Simulation summary

* Bi4Te3Se3 (space group R3m): r2SCAN+D4 shear elastic modulus 18 GPa, modulus of elasticity 44 GPa
* Sr2ErBiO6 (space group P2_1/c), (001) facet: DFT-r2SCAN (remark: with the H2O and NH3 split) ΔΔE_ads(H2O − NH3) at a metal/metalloid ion site -0.93 eV
* LiY12Co6 (space group Im-3): DFT-r2SCAN density ρ 5.06 g cm⁻³, energy relative to the most stable decomposition products 37 meV atom⁻¹, cohesion energy 4.21 eV atom⁻¹, DOS at E_F 0.94 per eV per atom
* Mo3PdPtN (space group P2_13), (221) facet: DFT-r2SCAN E_surf 2.53 J m-2
* MgZrN2 (space group R-3m): DFT-r2SCAN density ρ 5.20 g cm⁻³, energy relative to the most stable decomposition products 11 meV atom⁻¹, cohesion energy 5.84 eV atom⁻¹
* Ba2S3 (space group I4_1md): G0W0 from r2SCAN computed G0W0 band gap 3.37 eV
* TmBiTe3 (space group R3m): r2SCAN+rVV10 bulk elastic modulus 31 GPa
* SrTi2O5 (space group C2): DFT-r2SCAN net magnetization 0.00 μB/atom
* CuVP2Se6 (space group P1): r2SCAN+rVV10 exfoliation energy 17.0 meV/Å²
* Ba4Zn3Al (space group Pmm2), (011) facet: DFT-r2SCAN E_surf 0.52 J m-2
* Cu2ZnGeTe3S (space group Cm): HSE06 with spin-orbit coupling E_g,dir − E_g (HSE06+SOC) 0.23 eV, HSE06 band gap reduction due to spin-orbit coupling 0.12 eV
* Y5Si2Sb2 (space group Cmce): DFT-r2SCAN bulk elastic modulus 63 GPa
* CsDyBeTe3 (space group Cmcm): DFT-HSE06 density ρ 5.32 g cm⁻³, energy relative to the most stable decomposition products 19 meV atom⁻¹
* Bi8Te3 (space group R-3m): r2SCAN+rVV10 energy cost of the most favourable interchange of two atoms of different species 0.11 eV
* WGeAs (space group C2/m): the RPA on formation and cohesion (on r2SCAN's orbitals) RPA-calculated E_form -0.05 eV atom⁻¹, RPA cohesive energy 5.09 eV atom⁻¹
* Y8CrNi8Bi7 (space group F-43m), (110) facet: DFT-r2SCAN E_surf 1.17 J m-2